bare Ni(111), ordered monolayer of the alcohol C4H10O (R-OH → RO* + ½ H2, R = butyl) / rev-vdW-DF2 (remark: this kind of calculation missed its lab check) / packing density with the lowest energy per molecule among 3.85, 4.81 and 5.5: 4.81 molecules/nm²